Computed values

We ran PBEsol ΔSCF on r2SCAN+rVV10 geometries on a Mo atom (bonded to 5 Cl, and to Si and Co of the surface) of intact adsorbed MoCl5 on Si-terminated bare CoSi2(111) surface (outermost trilayer Si-Co-Si) (adsorbed at an areal density of 0.91/nm²) (remark: not checked against measurements; at best metastable, as a reacted form is lower; about the mean of a spin-split line; less sure for a transition metal in a compound) and found that its core-level Mo 3d5/2 binding-energy shift (relative to Mo bonded to 6 C in gaseous hexacarbonylmolybdenum, after adding the adsorbate-free surface's work function) is -1.43 eV.
When an F atom (bonded to N; one of 3 alike) of intact adsorbed NF3 on HfO2(001) (monoclinic, hydroxylated, bridging OH at 7.6 nm⁻²) (adsorbed at an areal density of 0.95/nm²) is calculated with PBEsol ΔSCF on r2SCAN+rVV10 geometries (remark: its lab check passed, but had no case like this; at best metastable, as a reacted form is lower; less sure, as electrons probably drifted into a level that the hole pulls down), the core-level F 1s binding energy (from the vacuum level of the adsorbate-free surface, calibrated to one measured line) is 693.51 eV.
When a C atom (in C12H29N3Ta; bonded to 2 H, N and C; one of 4 alike) of reacted Ta(NtBu)(NEt2)3 (split into C12H29N3Ta (on Si) and C4H10N (on Si)) on Si(100)-p(2×2) (clean, buckled dimers) (adsorbed at an areal density of 0.42/nm²) is calculated with r2SCAN ΔSCF on r2SCAN+rVV10 geometries (remark: its lab check passed, but had no case like this; other products may be lower), the core-level C 1s binding energy (from the vacuum level of the adsorbate-free surface, calibrated to one measured line) is 291.42 eV.
We ran r2SCAN meta-GGA on an O atom (bonded to 2 In and 1 Ga; 3.88 Å from the defect) at interstitial H (charge -1; as a hydroxyl; nearest metals Ga at 2.5 Å, Ga at 2.5 Å, Ga at 2.5 Å, Ga at 2.6 Å and In at 2.8 Å) in amorphous In-Ga mixed oxide with a molar In-to-Ga ratio of 1:2 (remark: such values missed their lab check; a learned potential made the glass; metals trap two of the electrons, and in HSE06 such forms are almost never as stable as charge +1; includes a lasting rearrangement of the glass) and found that its quadrupole coupling C_Q of ¹⁷O is 4.19 MHz and its field-gradient asymmetry η is 0.25.
We ran LAK on r2SCAN geometries on GaP (F-43m) with S replacing 1.56% of the P atoms (3.9×10²⁰ cm⁻³) (without spin-orbit coupling, periodic arrangement of neutral dopant atoms, undoped bulk r2SCAN cell dimensions) (remark: not checked against measurements; the sampled k-points may miss some valleys) and found that its Fermi level above the conduction band edge (undoped host with as many electrons in jellium) is 0.138 eV.
When a neutral Pb atom on Ge's site in clean Ge(001)-(2×1) surface, εxx = εyy = −3.0% (A = 1.20 nm² per surface cell) is calculated with RPBE//r2SCAN+rVV10 (remark: r2SCAN+rVV10 missed its lab check; includes a rearrangement of the surface), the segregation energy from the ninth atomic layer to the second atomic layer (negative if favourable) is -0.69 eV, the segregation energy from the ninth atomic layer to the third atomic layer (under a dimer row) (negative if favourable) is -0.41 eV and the segregation energy from the ninth atomic layer to the fourth atomic layer (under a dimer row) (negative if favourable) is -0.15 eV.
When interstitial gallium in zinc blende gallium(III) phosphide [F-43m] (M_tot = 0 μ_B at q = +1, M_tot = 1 μ_B at q = 0) is calculated with r2SCAN meta-GGA (remark: one charge is never the lowest (negative U); this method missed its lab check), the transition level above valence band (+1/0) is 1.76 eV and the transition level below conduction band (+1/0) is 0.08 eV.
We ran DFT (PBEsol) on GaN in the flat-layer P6_3/mmc-type hexagonal structure (planarity imposed), with Sr on 4.17% and Sn on 4.17% of cation sites (relaxed lattice parameters and positions (zero stress), one Ga44Sr2Sn2N48 SQS, no configurational averaging) (remark: not checked against measurements) and found that its energy relative to the wurtzite phase is 431.3 meV per formula unit.
We ran HSE06 hybrid DFT on a scandium substitutional on aluminum in InAl3As4 (indium aluminum arsenide) [P-43m] (ordered alloy) and found that its only stable charge is 0.00 e.
When a C atom (bonded to 2 C and 2 Co) of intact adsorbed dicobalt hexacarbonyl tert-butylacetylene on clean m-ZrO2(-111) (adsorbed at an areal density of 0.75/nm²) is calculated with HSE06 ΔSCF on r2SCAN+rVV10 geometries (remark: not checked against measurements; at best metastable, as a reacted form is lower; less sure, as electrons probably drifted into a level that the hole pulls down), the core-level C 1s binding-energy shift (relative to C bonded to 2 C and 2 Co in gaseous CCTBA) is -1.28 eV.
We ran HSE06 hybrid DFT on an O atom (bonded to 2 Si at 1.56 to 1.65 Å with an angle of 172°; 4.4 Å from the defect's centre; 4.6 Å into the amorphous SiO2 from the interface) at an O vacancy (charge -2; 2.0 Å into the amorphous SiO2 from the interface) in a stack of SiO2/4H-SiC(11-20) (remark: one small model of the interface; its carriers may lie in a trap of the stack's own; the defect has rebonded away from its first site) and found that its intrinsic-atomic-orbital (IAO) charge of O (ground state) is -0.93 e.
We ran RPBE on r2SCAN geometries on an extra Au atom in amorphous Ni60Nb40 (relaxed from the largest voids, mean over sites) (remark: the same calculation in r2SCAN missed its lab check; a learned potential made the glass; single hops understate the barrier to diffusion) and found that its barrier of the easiest single hop is 1.04 eV.
When defect complex of an oxygen vacancy and an added hydrogen atom near the a-HfO2/a-SiO2 heterointerface (2.7 Å into the a-HfO2 from interface 1) is calculated with HSE06 hybrid DFT (remark: one site in one model; not checked against measurements), the binding energy (positive if bound) relative to a free H atom (charge +1 before and after) is 3.54 eV and the binding energy (positive if bound) relative to a free H atom (charge 0 before and after) is 2.82 eV.
When a neutral Y atom on Al's site in H-covered AlN(000-1) (top layer 75% H-covered, surface cell of 1.00 nm²) is calculated with r2SCAN+rVV10 (remark: includes a rearrangement of the surface), the change in the cell's outward dipole (with Y in the fourth atomic layer, from the slab with Y in the sixth atomic layer) is 0.07 e Å.
We ran G0W0@ωB97X-D3(BJ)//ωB97X-D3(BJ) on gaseous InH2(NMe3) (name: dihydrido(trimethylamine)indium) (remark: not checked against measurements) and found that its binding energy of occupied level 13 (counted from the highest, with levels of like energy grouped) is 23.2 eV, its binding energy of occupied level 14 (counted from the highest, with levels of like energy grouped) is 23.8 eV and its binding energy of occupied level 15 (counted from the highest, with levels of like energy grouped) is 29.6 eV.
When Au/Ni(111) (single adatom, 1.5% biaxial tensile strain) is calculated with RPBE, the distance to the nearest Ni atom (at its lowest site) is 2.57 Å, the height above the clean surface's outermost atom (at its lowest site) is 2.09 Å, the Bader charge (at its lowest site) is -0.29 e, the magnitude of its Hirshfeld spin moment (at its lowest site) is 0.06 μB and the energy in the hcp hollow less that in the fcc hollow is 0.030 eV.
We ran r2SCAN-D4/SMD//B3LYP-D4 with no outer waters on the aqueous conversion of [Ti(C6H6O7)(OH)(H2O)2] (distorted octahedral, doublet, ligand bound by 1 alcohol OH and 2 carboxyl O, protonated at carboxyl O and coordinated alcohol O) to [Ti(C6H5O7)(H2O)3] (octahedral, doublet, ligand bound by 1 alcohol O and 2 carboxyl O, protonated at carboxyl O) (balanced by liquid water; ligand, in any protonation state: citrate) (remark: not checked against measurements) and found that its standard Gibbs energy change at 25 °C is -2.0 kJ/mol.
We ran binary-encounter-Bethe (BEB) theory on G0W0 levels//ωB97X-D3(BJ) on gaseous Te2 (name: ditellurium) (remark: not checked against measurements) and found that its electron energy at the peak of the ionization cross section is 46 eV.
When the band of the antisymmetric Zn-O stretch of O bonded to four Zn (8 modes per cell) on fluorinated wurtzite ZnO(10-10), with 11.9 F per nm² (in-plane cell area of 1.3 nm²) is calculated with r2SCAN+rVV10 (remark: such values missed their lab check in r2SCAN+rVV10), the harmonic wavenumber of the band's lowest mode is 515 cm-1, the harmonic wavenumber of the band's highest mode is 559 cm-1, the harmonic wavenumber (as seen by a field normal to the surface) is 558 cm-1 and the harmonic wavenumber (as seen by a field parallel to the surface) is 516 cm-1.
We ran TASK on an As vacancy near the interface of Al2O3 on In0.5Ga0.5As(110) (5.0 Å into the In0.5Ga0.5As from interface 1, the upper (110) face of In0.5Ga0.5As against Al2O3, at a site bonded to 2 Ga + 2 In) (remark: one site in one model; includes a wider rearrangement of the stack; not converged with the cell's size; the same calculation in HSE06 missed its lab check) and found that its effective correlation energy U (charge -1) is 1.12 eV and its effective correlation energy U (charge -2) is -0.21 eV.
When tin diffusing interstitially in Ti2AlC (titanium aluminum carbide) [P63/mmc] is calculated with r2SCAN meta-GGA, the magnetic moment of Sn (in the lowest state) is 0 μB, the relaxation volume (in the lowest state) is 15.2 Å³, the shortest Sn-Ti distance (in the lowest state) is 2.89 Å and the shortest Sn-Al distance (in the lowest state) is 3.09 Å.
We ran rev-vdW-DF2//r2SCAN+rVV10 on the reaction Ni(CO)4 → Ni(CO)3* + CO (neutral ligand's displacement) on β-Si3N4(0001) terminated with 6.0 NH2 and 6.0 NH groups per nm² (A = 1.50 nm² per surface cell) (remark: not checked against measurements) and found that its activation barrier (from the adsorbed state) is 1.09 eV, its transition-state energy (relative to the separated reactants) is 0.77 eV, its reverse barrier (from the adsorbed products) is 0.34 eV and its overall barrier (largest rise from any state to a later one, desorption included) is 1.09 eV.
When Nb migration by the vacancy mechanism in RuTi [Pm-3m] (on Ti's site, paired with a vacancy of Ti, rich limits set by the pure elements or spontaneous vacancies, ignoring other compounds) is calculated with PBEsol on r2SCAN geometries (remark: the same calculation in r2SCAN missed its lab check; diffusion in real samples may be far faster), the activation energy of diffusion with equilibrium vacancies (Ru-rich) is 5.04 eV and the activation energy of diffusion with equilibrium vacancies (Ti-rich) is 6.55 eV.
We ran r2SCAN meta-GGA on AlN in the flat-layer P6_3/mmc-type hexagonal structure (planarity imposed), with B on 8.33% and Gd on 8.33% of cation sites (relaxed lattice parameters and positions (zero stress), one Al40B4Gd4N48 SQS, no configurational averaging) (remark: not checked against measurements) and found that its lattice constant a is 3.315 Å and its lattice constant c is 4.332 Å.
When CC(O)O adsorbed on Ru(10-15) precovered with 14.8 O per nm² (1.35 nm² cell) is calculated with optB88-vdW//rev-vdW-DF2 (remark: the same calculation in rev-vdW-DF2 missed its lab check on clean surfaces; the layer rearranges into a higher form than its reference, and a lower one may exist; the search may have missed a lower arrangement of the layer), the formation energy (against CH4(g), H2O(g) and H2(g)) is 5.37 eV and the change in adsorption energy from the clean surface (positive if weaker) is 3.63 eV.
When an O atom (neighbours In at 2.14 Å (which has 4 O), In at 2.21 Å (3 O), In at 2.23 Å (5 O), In at 2.28 Å (6 O); 3.11 Å from the defect) at an O vacancy with one H 2.2 Å away (charge 0; as H on metal; the missing O was bonded to 2 In and 1 Ga; the metals nearest to the vacant site are In at 1.7 Å, Ga at 1.9 Å, In at 2.9 Å, Zn at 3.2 Å and In at 3.4 Å) in amorphous In-Ga-Zn-O (In:Ga:Zn = 3:1:1) is calculated with r2SCAN meta-GGA (remark: a learned potential made the glass; it may ionize in a larger cell; this form is never the stable one in HSE06), the net s spin on the atom (in its PAW sphere) is 0.005 electrons and the net p spin on the atom (in its PAW sphere) is 0.022 electrons.
When Sb_n (n = 4) on bare rutile-phase TiO2(110) (lowest-energy structure found, unreacted with the surface) is calculated with HSE06+D3(BJ)//r2SCAN+rVV10 (remark: the same calculation in r2SCAN+rVV10 missed its lab check; the program warned about an electronic state; depends on the slab's thickness), the binding energy per atom against isolated adatoms (positive if bound) is 1.82 eV.
We ran r2SCAN meta-GGA on a free-standing 1.04 nm diameter [110] nanowire of TaC [Fm-3m] (24 atoms per repeat, as Ta12C12) and found that its share of the bulk's bonds lost in the ideal cut (bonds of up to 2.68 Å) is 21 % and its share of undercoordinated atoms in the ideal cut is 58 %.
When a parallel bilayer of WSi2N4 with its upper layer shifted 1/6 of the cell's long diagonal from AbBcBbA AbBcBbA stacking (under a vertical pressure of 1 GPa, sites lettered from the bottom, anions in capitals, AbBcBbA BcCaCcB is at 1/3) is calculated with r2SCAN+rVV10 (remark: not checked against measurements), the energy (enthalpy) relative to AbBcBbA BcCaCcB stacking is 49.58 meV per unit cell, the interlayer spacing between the facing atomic planes is 3.149 Å and the electrostatic potential step (vacuum above minus below) is 35.0 mV.
When the band of the twist of CH2 bonded to two C (the higher in wavenumber of 2 such; one mode per cell) at the reacting site after the step O-H* + Ir(MeCp)(chd) → O-Ir(chd)* + MeCpH (chd = 1,3-cyclohexadiene) on α-cristobalite SiO2(101) with 4.9 single silanols per nm² (1.6 nm² cell) is calculated with r2SCAN+rVV10 (remark: the product may have lower forms), the share of the named motion in the band is 75 %.
When the band of the antisymmetric N-C stretch of CH3 bonded to N (mixed with the rock of CH3 bonded to N; the higher in wavenumber of 2 such; one mode per cell) at the reacting site after the step SiMe3* → SiMe2* + Me* (earlier: SiMe3(NMe2) dissociates at its bond to NMe2) on bare Ir(111) surface (in-plane cell area of 1.0 nm²) is calculated with rev-vdW-DF2 (remark: not checked against measurements; the product may have lower forms), the infrared intensity (per cell, field normal to the surface) is 0.0 km/mol.
When a shorted capacitor of polar (Pca21) Hf0.5Zr0.5O2 (001) between W(110) electrodes (8 cation planes thick, ordered alloy, bcc W strained to fit the film, abrupt single-domain model, polarization counted from cubic fluorite, with 1 O added for each outermost cation at its top interface, at the bottom electrode) is calculated with PBEsol on r2SCAN+rVV10 geometries (remark: the same calculation in r2SCAN+rVV10 missed its lab check; includes any change in the interface's bonding), the change in the electron barrier on polarization switching (pointing away from the electrode minus toward it) is -0.51 eV.